At the HSE06 level, a platinum-for-zirconium substitution (Pt_Zr) in monoclinic O2Zr (space group P2_1/c, monoclinic) (charge +1, spin 1/2, about C1 symmetry, nucleus: Zr with 7 O at 2.04 to 2.34 Å, 2.34 Å from the atom with the most spin) (remark: hardly checked against measurements for such a metal; the isotropic part is numerically unsure by about 3 MHz; the isotropic part lacks core polarization) shows a principal ⁹¹Zr hyperfine value (smallest in size) of 5.15 MHz, a principal ⁹¹Zr hyperfine value (middle in size) of 5.58 MHz and a principal ⁹¹Zr hyperfine value (largest in size) of 6.34 MHz.